First-principles data

Q: What does r2SCAN+rVV10 with HSE06 band edges give for an orthorhombic PtSi(011) contact on cubic InP(110) (remark: this method failed a lab check: a barrier's change between two metals on one substrate)?
A: The electron barrier is 0.45 eV and the hole barrier is 0.94 eV.

Q: What does r2SCAN+rVV10 give for the rhombohedral CdCN2(01-12)/anti-Ruddlesden-Popper Na4OI2(001) interface?
A: The work of separation is 0.33 J/m², the shortest distance across is 2.48 Å and the interface dipole is 0.14 eV.

Task: estimate the r²SCAN result for the Cu–Fe bimetal interface.
Answer: interface energy 0.772 J/m² and work of separation 3.32 J/m²

Q: What does r2SCAN with HSE06 band edges give for largely disordered LaNb on top of HfSiO4, with 2 interfacial O atoms per nm² (remark: a learned potential made the glass; doubtful)?
A: The hole barrier is 5.036 eV.

Task: estimate the r2SCAN+rVV10 result for I-42m Ag2ZnSnS4(001) on P63/mmc WS2(0001).
Answer: work of separation 0.40 J/m², shortest distance across 2.57 Å and interface dipole 0.48 eV

Q: What does r2SCAN+rVV10 with HSE06 band edges give for monoclinic TiS3(001) on grossite CaAl4O7(110)?
A: The valence offset (film less substrate) is 1.00 eV and the conduction offset (film less substrate) is -3.79 eV.

Q: What does HSE06 + spin-orbit coupling give for GaAs0.5Sb0.5/In0.6875Al0.3125As on InP(110)?
A: The electron barrier from the first layer into the second is -0.172 eV, the hole barrier from the first layer into the second is 0.470 eV, the theoretical first layer's gap is 0.726 eV and the theoretical second layer's gap is 1.024 eV.

Task: estimate the r2SCAN+rVV10 result for the orthorhombic Sr2Ta2O7(010)/tetragonal Tb2O2Te(103) interface.
Answer: work of separation 0.75 J/m², shortest distance across 2.40 Å and interface dipole -0.79 eV

Q: What does r²SCAN give for crystalline Cu3Pt on top of HfO2, with 4.5 interfacial O atoms per nm² (remark: a learned potential made the glass; this method failed its lab check)?
A: The effective work function is 5.889 eV.

Q: What does r2SCAN+rVV10 with HSE06 band edges give for orthorhombic BaCu2S2(101) on trigonal La2O2Se(0001)?
A: The valence offset (film less substrate) is 1.28 eV and the conduction offset (film less substrate) is 0.05 eV.

Task: estimate the r²SCAN result for crystalline Ir3Ta on amorphous ZrO2 with 4.5 O/nm² between them (remark: a learned potential made the glass).
Answer: work function of the parted electrode 5.629 eV and unrelaxed work of separation 3.149 J/m²

Task: estimate the r2SCAN with HSE06 band edges result for Si(110) contacted by NbC (remark: this method failed its lab check).
Answer: electron barrier 0.38 eV and hole barrier 0.74 eV

Task: estimate the r2SCAN+rVV10 with HSE06 band edges result for Pnma MoO3(100) on P-3m1 MgO2H2(0001).
Answer: valence offset (film less substrate) -1.38 eV and conduction offset (film less substrate) -4.72 eV

Q: What does r2SCAN+rVV10 with HSE06 band edges give for the TiN(001)/Zr-terminated CaZrO3(010) interface?
A: The electron barrier is 1.40 eV.

Task: estimate the r2SCAN+rVV10 result for Pm-3m MgAu(110) on Cm InGa3N4(010) [wurtzite (11-20)] (remark: this method failed a lab check: work of separation).
Answer: work of separation 2.19 J/m²

Task: estimate the r2SCAN+rVV10 result for the Au(001)/ZnO(11−20) interface (remark: this method failed a lab check: a work of adhesion's change between two substrates).
Answer: work of separation 1.16 J/m², work of adhesion (at most twice the metal's surface energy) 1.16 J/m² and contact angle 100 degrees